{"compound": "BeLiVO4", "space_group": "I-4, No. 82", "system": "(100)-plane biaxial strain: +1.5%", "method": "GGA-PBEsol", "theoretical band gap E_g [eV]": 3.61}
{"compound": "AlB2PAs2", "space_group": "Imm2, No. 44", "system": "-1% strain applied along the [010] axis", "method": "HSE", "theoretical direct band gap [eV]": 2.114}